Simulation summary

1. scheelite CaWO₄(101) with a fluorite CaF₂(111) overlayer, coincidence cell 2: r2SCAN+rVV10 work of separation 0.667 J/m², shortest distance across 2.26 Å, interface dipole 0.441 eV
2. Ti2C (Fd-3m): r2SCAN bulk modulus 148 GPa
3. ZnSbP (P41212): r2SCAN volume 25.3 Å³ per atom
4. monoclinic V₂O₅(001) with a hexagonal Pd₂Si(10-10) overlayer: r2SCAN+rVV10 (remark: this method failed a lab check: work of separation) work of separation 1.85 J/m²